compound & case & method & remark & ΔE$_{des}$ of the etch product [eV] \\
\hline
LiF (100) & reaction Li(OH)* → Li vacancy + Li(OH)(g) at a top Li atom (originally bonded to 5 F), lateral cell area of 1.18 nm² & rev-vdW-DF2//r2SCAN+rVV10 & not checked against measurements & 3.54 \\
pristine NiO(100) surface & reaction NiCl2(PMe3)* + 2 H* (on O) → Ni vacancy holding 2 H + NiCl2(PMe3)(g) at a top Ni atom (originally bonded to 5 O), lateral cell area of 1.38 nm² & rev-vdW-DF2//r2SCAN+rVV10 & not checked against measurements; a structure isn't fully relaxed; another spin state is close in energy & 2.21 \\